Computed values

* MnFeRuGe (F-43m): r2SCAN meta-GGA net spin moment 0.0 Bohr magnetons per atom
* C7H11LaN10O6 (I2_12_12_1): r2SCAN+rVV10 n(O 2p) per atom summed over filled states 4.9, occupied O 2p band center relative to the valence band maximum -3.17 eV, n(N 2p) per atom summed over filled states 3.4, occupied N 2p band center relative to the valence band maximum -3.33 eV, n(H 1s) per atom summed over filled states 0.5, occupied H 1s band center relative to the valence band maximum -6.03 eV
* Sc2TiSnN (P4/mmm): r2SCAN meta-GGA interband contribution to ε2 at 3 eV 12, interband contribution to ε2 at 5 eV 9.9
* Cu3Cr8SnS16 (R3m): r2SCAN meta-GGA worst-axis resistivity scaling figure of merit ρ0 × λ 376 ×10⁻¹⁶ Ω m², spin polarisation of the current 72 %